At the DFT (r2SCAN) level, Mn5FeO8 [R-3] shows an average volume per atom of 10.9 Å3/atom.
According to DFT (r2SCAN), ScNi4Si4 [P4/mmm] has a formation energy per atom of -0.46 eV atom⁻¹.
At the hybrid DFT (HSE06) level, Hf2O3(OH)2 [P2_1/m] shows a magnetic moment per atom of 0.00 μ_B/atom.
At the DFT (r2SCAN) level, Nd3Pd3Bi4 [I-43d] shows a formation energy per atom of -0.89 eV atom⁻¹.